Computed values

C13H11NO3S (space group P-1)
functional: r2SCAN+rVV10
energy separation ΔE to the next valence band: 0.05 eV

Tl2MnCrF6 (space group I4/mmm)
functional: r2SCAN+U
absolute value of the spin moment μS at the Mn site (SOC included): 4.21 μ_B
absolute value of the spin moment μS at the Cr site (SOC included): 3.12 μ_B

BaGd2O4 (space group Fd-3m)
functional: r2SCAN
linear pressure coefficient of Eg: 18.7 meV/GPa
calculated change in band gap per unit volumetric strain: -2.01 eV
logarithmic derivative of the magnetic moment with respect to volume: 0.02
B: 107 GPa

CaAuZnAl2 (space group I4mm)
functional: r2SCAN
EFG Vzz (Ca): 1.66 ×10²¹ V/m²
EFG asymmetry parameter η at the Ca site: 0.00
Ca quadrupolar coupling constant CQ (absolute value): 1.64 MHz
Ca NQR frequency ν_NQR (highest line): 0.351 MHz
EFG Vzz (Zn): -1.65 ×10²¹ V/m²
EFG asymmetry parameter η at the Zn site: 0.00

KNaPuCl6 (space group P-31c)
functional: r2SCAN+rVV10
Nv at 300 K: 2.4e+20 cm⁻³
VB1–VB2 splitting in the spin channel of the VBM: 0.00 eV
absolute VBM↑–VBM↓ separation: 0.78 eV

CrFe5 (space group C2/m)
functional: r2SCAN
Cr 3d electron count per atom (filled states): 5.1
occupied Cr 3d band centre relative to EF: -3.02 eV
Fe 3d electron count per atom (filled states): 6.7
occupied Fe 3d band centre relative to EF: -2.78 eV

YRe4B4 (space group P42/nmc)
functional: r2SCAN
Y 4d electron count per atom (filled states): 2.1
occupied Y 4d band centre relative to EF: -2.93 eV
Re 5d electron count per atom (filled states): 5.9
occupied Re 5d band centre relative to EF: -3.35 eV
B 2p electron count per atom (filled states): 2.5
occupied B 2p band centre relative to EF: -4.71 eV

Hf7TiO16 (space group P-1)
functional: r2SCAN
elastic constant C44: 118 GPa
elastic constant C55: 123 GPa
elastic constant C66: 91.3 GPa
elastic constant C14: 0.9 GPa
elastic constant C15: -30.8 GPa
elastic constant C16: 17.0 GPa